{"formula": "hexagonal EuCo2Al9", "sg": "P6/mmm", "xc": "PBE+U", "largest atomic spin magnetic moment [Bohr magnetons]": 6.740}
{"formula": "tetragonal CaPd2As2", "sg": "I4/mmm", "case": "(001) in-plane biaxial strain of +2%", "xc": "PBE", "remark": "without LO-TO splitting", "highest phonon wavenumber at q = 0 (without LO–TO splitting) [cm^-1]": 223}
{"formula": "FeNiB", "sg": "Amm2", "case": "+1% uniaxial strain along [001]", "xc": "MACE-MPA-0 (machine-learned potential)", "volume [A^3/atom]": 9.0}
{"formula": "monoclinic Eu2FeAlF9", "sg": "P2_1", "xc": "PBE+U", "net magnetization [μ_B/atom]": 0.77}
{"formula": "rhombohedral TiMn3O6", "sg": "R3", "xc": "PBE+rVV10L", "remark": "doubtful", "m_e* [m0]": 2.14}
{"formula": "trigonal GeBi2Sb2Te7", "sg": "P3m1", "case": "+2.25% shear deformation between [1-100] and [0001]", "xc": "PBEsol", "calculated band gap [eV]": 0.26}
{"formula": "zincblende hafnium carbide", "xc": "LDA", "Voigt-Reuss-Hill Poisson ratio ν_VRH": 0.432, "experiment": "HfC (rock salt, Fm-3m): Poisson's ratio 0.17"}
{"formula": "tetragonal Fe5Co4Pt2Ni3", "sg": "P4mm", "xc": "SevenNet-l3i5 (machine-learned potential)", "remark": "doubtful: it relaxed to a cell whose proportions differ from the given one's by over 8%", "formation energy per atom [eV/atom]": -0.08}